Calculated properties

InAlSeS in Pnma by HSE (remark: doubtful: it includes the strain energy of another functional's geometry) -> mixing energy relative to InAlS2 and InAlSe2 in the Pnma structure -16.43 meV/atom